Calculations on a sheet of Ga2TeS [P-3m1] (4 layers) with rev-vdW-DF2 yield a hole mass (harmonic mean over directions) of 0.182 m_e. Calculations on monoclinic CsZnBr3 [C2/m] with DFT-PBEsol yield a hole mass (harmonic mean over directions) of 1.107 m_e, a shear modulus (Hill average) of 4.09 GPa, a Young's modulus (Hill average) of 10.72 GPa, a Poisson's ratio (Hill average) of 0.312 and a longitudinal speed of sound in a polycrystal of 1.896 km/s. With DFT-PBEsol, we obtain for monoclinic ZnIn2SeS3 [Cm] a hole mass (harmonic mean over directions) of 0.369 m_e, a shear modulus (Hill average) of 21.95 GPa, a Young's modulus (Hill average) of 56.08 GPa, a highest zone-centre vibration of the computed cell of 315.5 cm⁻¹, an energy of mixing from ZnIn2Se4 and ZnIn2S4 in the P-42m structure of 1.947 meV/atom and a Poisson's ratio (Hill average) of 0.277. With DFT-PBEsol, we obtain for rhombohedral ScIn2GaO6 [R3] (remark: doubtful) a hole mass (harmonic mean over directions) of 1.612 m_e.